Computed values

Q: What does r²SCAN give for AlMo₃ (Pm3̄n) (Cr₃Si structure, under uniaxial tensile stress along [100]) (remark: past the first instability in r2SCAN)?
A: The separation of the neighboring molybdenum atoms pulled apart most under tensile loading to 20% strain is 2.967 angstrom, the separation of the neighboring molybdenum atoms pulled apart most under tensile loading to 22.5% strain is 3.029 angstrom, the separation of the neighboring molybdenum atoms pulled apart most under tensile loading to 25% strain is 3.091 angstrom, the separation of the neighboring molybdenum atoms pulled apart most under tensile loading to 27.5% strain is 3.153 angstrom, the separation of the neighboring molybdenum atoms pulled apart most under tensile loading to 30% strain is 3.215 angstrom and the separation of the neighboring molybdenum atoms pulled apart most under tensile loading to 32.5% strain is 3.276 angstrom.